{"formula": "an adatom of H on free-standing monolayer WS2 (2H) under 2% biaxial tension", "xc": "dielectric-dependent range-separated hybrid r2SCAN", "remark": "such values missed their lab check", "transition level above valence band (0/-1) [eV]": 2.24, "transition level below conduction band (0/-1) [eV]": 0.18, "transition level relative to the vacuum level (0/-1) [eV]": -4.08}
{"formula": "F adatom on free-standing monolayer 2H-WSe2", "xc": "r2SCAN+rVV10+SOC", "remark": "such values missed their lab check", "transition level above valence band (+1/0) [eV]": -0.30, "transition level below conduction band (+1/0) [eV]": 1.71, "transition level relative to the vacuum level (+1/0) [eV]": -5.38, "transition level above valence band (0/-1) [eV]": 0.32, "transition level below conduction band (0/-1) [eV]": 1.09, "transition level relative to the vacuum level (0/-1) [eV]": -4.77}
{"formula": "Dy2O3", "sg": "No. 206", "case": "As substituting for O", "xc": "DD-RSH-CAM", "remark": "an unsure finite-size correction; the host's gap may be too wide; this method missed its lab check; 4f levels left out", "transition level above valence band (+5/+3) [eV]": 2.89, "transition level below conduction band (+5/+3) [eV]": 3.85}
{"formula": "α-GeSe", "sg": "Pnma", "case": "Cu on Ge's site", "xc": "DD-RSH-CAM", "remark": "may be too deep; less sure for a partly filled d or f shell; this method missed its lab check", "transition level above valence band (0/-1) [eV]": 0.05, "transition level below conduction band (0/-1) [eV]": 1.25}
{"formula": "V_S+V_S pair on adjacent sites of one surface sublayer in unsupported monolayer 1T-PtS2", "xc": "r2SCAN+rVV10+SOC", "remark": "such values missed their lab check", "transition level above valence band (-1/-2) [eV]": 2.61, "transition level below conduction band (-1/-2) [eV]": -0.59, "transition level relative to the vacuum level (-1/-2) [eV]": -3.99}
{"formula": "ferroelectric LiTaO3", "case": "Ru substituting for Ta", "xc": "DD-RSH-CAM", "remark": "less sure for a partly filled d or f shell", "transition level above valence band (+3/+2) [eV]": 1.20, "transition level below conduction band (+3/+2) [eV]": 5.42, "transition level above valence band (0/-1) [eV]": 3.39, "transition level below conduction band (0/-1) [eV]": 3.23, "transition level above valence band (-1/-2) [eV]": 4.12, "transition level below conduction band (-1/-2) [eV]": 2.50}
{"formula": "beta-SiC", "case": "B in an interstitial position", "xc": "DD-RSH-CAM", "remark": "a lower state may be missing; a charge may not be stable; this method missed its lab check", "transition level above valence band (+3/+2) [eV]": 1.53, "transition level below conduction band (+3/+2) [eV]": 0.91, "transition level above valence band (+2/+1) [eV]": 1.72, "transition level below conduction band (+2/+1) [eV]": 0.72}
{"formula": "ordered Hf0.5Zr0.5O2", "sg": "No. 4", "case": "Al in an interstitial position, chemically ordered alloy", "xc": "HSE", "remark": "a lower state may be missing; a charge may not be stable; the host's gap may be too narrow; this method missed its lab check", "transition level above valence band (0/-1) [eV]": 4.91, "transition level below conduction band (0/-1) [eV]": 0.84}
{"formula": "Cl substituting for S in free-standing monolayer 2H-MoS2", "xc": "dielectric-dependent range-separated hybrid r2SCAN", "remark": "such values missed their lab check", "transition level above valence band (+1/0) [eV]": 1.67, "transition level below conduction band (+1/0) [eV]": 1.08, "transition level relative to the vacuum level (+1/0) [eV]": -4.99, "transition level above valence band (0/-1) [eV]": 2.61, "transition level below conduction band (0/-1) [eV]": 0.15, "transition level relative to the vacuum level (0/-1) [eV]": -4.05}
{"formula": "2H-AlN", "case": "Ge substituting for N, total magnetization (μB): 0 for q = +5, 1 for q = +4", "xc": "HSE", "remark": "one charge is never the lowest (negative U); an unsure charge correction", "transition level above valence band (+5/+4) [eV]": 1.50, "transition level below conduction band (+5/+4) [eV]": 4.09}
{"formula": "anatase TiO2", "case": "N in an interstitial position", "xc": "DD-RSH-CAM", "remark": "a lower state may be missing; an unsure finite-size correction; this method missed its lab check", "transition level above valence band (+5/+3) [eV]": 2.20, "transition level below conduction band (+5/+3) [eV]": 2.46}
{"formula": "alpha-Al2O3", "sg": "R-3c", "case": "P on O's site, net spin 0 μB at charge +1 and 1 μB at charge 0", "xc": "DD-r2SCAN", "transition level above valence band (+1/0) [eV]": 4.62, "transition level below conduction band (+1/0) [eV]": 5.53}
{"formula": "beta-Si3N4", "sg": "P63/m", "case": "interstitial Rh, net spin 2 μB at charge +1 and 1 μB at charge 0", "xc": "DD-r2SCAN", "transition level above valence band (+1/0) [eV]": 3.89, "transition level below conduction band (+1/0) [eV]": 3.06}
{"formula": "MgO", "sg": "Fm-3m", "case": "Hg on Mg's site, in its lowest form at each charge", "xc": "DD-r2SCAN", "remark": "not checked against measurements", "transition level above valence band (+2/+1) [eV]": 1.44, "pressure coefficient of the transition level's height above the valence band (+2/+1) [meV/GPa]": -2, "pressure coefficient of the transition level's depth below the conduction band (+2/+1) [meV/GPa]": 67}
{"formula": "W adatom on free-standing monolayer 2H-MoTe2", "xc": "rev-vdW-DF2", "remark": "the same atoms are lower as another defect; its spin or shape changed in this method; such values missed their lab check", "transition level above valence band (0/-1) [eV]": 1.28, "transition level below conduction band (0/-1) [eV]": -0.17, "transition level relative to the vacuum level (0/-1) [eV]": -3.80}
{"formula": "antiferroelectric PbZrO3", "case": "H substituting for O, occupying the 4g lattice site, which has 2 zirconium and 1 lead nearest neighbours at 2.21 Å on average", "xc": "HSE", "remark": "the host's gap is unsure; this method missed its lab check", "transition level above valence band (+1/-1) [eV]": 3.34, "transition level below conduction band (+1/-1) [eV]": 0.55}
{"formula": "zinc-blende Si0.5Ge0.5", "case": "Se substituting for Si, ordered phase of the alloy, minimum-energy defect configuration at each q", "xc": "r²SCAN", "remark": "not checked against measurements", "transition level above valence band (+2/+1) [eV]": 0.11, "pressure coefficient of the transition level's height above the valence band (+2/+1) [meV/GPa]": -2, "pressure coefficient of the transition level's depth below the conduction band (+2/+1) [meV/GPa]": -16}
{"formula": "Zr on S's site in free-standing monolayer 1T-ZrS2", "xc": "dielectric-dependent range-separated hybrid r2SCAN", "remark": "the same atoms are lower as another defect; such values missed their lab check", "transition level above valence band (+1/0) [eV]": 2.16, "transition level below conduction band (+1/0) [eV]": 0.69, "transition level relative to the vacuum level (+1/0) [eV]": -5.34, "transition level above valence band (0/-1) [eV]": 2.32, "transition level below conduction band (0/-1) [eV]": 0.54, "transition level relative to the vacuum level (0/-1) [eV]": -5.19}
{"formula": "cubic InP", "sg": "No. 216", "case": "Cd substituting for In", "xc": "DD-RSH-CAM + a hydrogenic model with r2SCAN's band mass", "remark": "this method missed its lab check", "transition level above valence band (0/-1) [eV]": 0.04, "transition level below conduction band (0/-1) [eV]": 1.41, "lab value": "InP (F-43m): defect level above the valence band 56.3 meV (for Cd, acceptor, In site, free-to-bound luminescence), defect level above the valence band 56 meV (for Cd, shallow acceptor)"}
{"formula": "interstitial O in amorphous In-Ga-Zn oxide (In:Ga:Zn = 1:4:1)", "case": "at a site where it rests at charge 0 as a peroxide ion, with O bonded to Ga at 1.95 Å, Ga at 2.09 Å, and O bonded to Ga at 1.92 Å, Ga at 1.96 Å", "xc": "r²SCAN", "remark": "a learned potential made the glass; not checked against measurements, and a related check on crystals missed; one site in one model", "transition level above valence band (0/-2) [eV]": 0.27}
{"formula": "B-Nb2O5", "sg": "No. 15", "case": "Cu in an interstitial position", "xc": "HSE", "remark": "a lower state may be missing; a less sure level; less sure for a partly filled d or f shell; the host's gap is unsure; this method missed its lab check", "transition level above valence band (+3/+2) [eV]": 1.00, "transition level below conduction band (+3/+2) [eV]": 3.17, "transition level above valence band (+2/+1) [eV]": 2.59, "transition level below conduction band (+2/+1) [eV]": 1.58}
{"formula": "O interstitial in amorphous In-Ga-O (In:Ga = 1:1)", "case": "at a site where it rests at charge 0 as a peroxide ion, with O bonded to Ga at 1.92 Å, Ga at 2.08 Å, In at 2.56 Å, and O bonded to Ga at 2.07 Å, In at 2.12 Å", "xc": "HSE", "remark": "a learned potential made the glass; not checked against measurements, and a related check on crystals missed; one site in one model", "transition level above valence band (0/-2) [eV]": 2.13}
{"formula": "zinc-blende GaAs", "case": "Ti substituting for Ga, total magnetization (μB): 1 for q = 0, 2 for q = -1", "xc": "DD-r2SCAN", "transition level above valence band (0/-1) [eV]": 1.14, "transition level below conduction band (0/-1) [eV]": 0.21, "lab value": "GaAs (F-43m): defect level above the valence band 1.29 eV (for Ti, acceptor (-/0), substitutional on cation site)"}
{"formula": "interstitially incorporated Cu in amorphous Y2Si2O7", "case": "most stable site in each amorphous cell, cell-averaged", "xc": "HSE06 on r2SCAN geometries", "remark": "not checked against measurements; a learned potential made the glass", "transition level above valence band (+2/+1) [eV]": 2.38, "transition level above valence band (+1/-1) [eV]": 4.44}